1. monoclinic NaFePt2O6 (space group C2/m, no. 12), temperature: 300: Boltzmann equation in PET-OMat, on a structure that the potential relaxed and DFT didn't off-diagonal fraction κOD/κL at 300 K (phonon Boltzmann transport, MLFF) 3.56 %, four-phonon scattering rate normalized to the total rate for heat-carrying phonons at 300 K (BTE with MLP force constants) 15.3 %, phonon mean free path at 50% cumulative lattice thermal conductivity at 300 K (BTE, machine-learning potential) 32.1 nm, phonon thermal conductivity along a at 300 K from the BTE with MLIP force constants 12.08 W/mK, MLIP-based phonon thermal conductivity in the b direction at 300 K from Boltzmann transport theory 11.09 W/mK, lattice thermal conductivity along the c axis at 300 K (BTE, MLIP) 1.46 W/mK
2. sulvanite-type Cu3VTe4, temperature: 300, mass of: V, mass: 181.0: Boltzmann equation in r2SCAN, with V's mass set to 181 directionally averaged κL at 300 K from the r2SCAN phonon BTE with one element's mass altered 5.79 W/mK, lattice thermal conductivity along the most conductive direction at 300 K (BTE, r2SCAN, atomic mass of one element changed) 5.79 W/mK, lowest directional κL at 300 K (r2SCAN, phonon BTE, mass of one element altered) 5.79 W/mK, κL,max/κL,min at 300 K (r²SCAN, BTE, mass of one element modified) 1.00, direction-averaged κL at 300 K without isotope scattering (r2SCAN phonon BTE, modified atomic mass for one element) 5.86 W/mK, average phonon linewidth-to-frequency ratio at 300 K from the r2SCAN Boltzmann transport equation with the mass of one element modified 1.11 %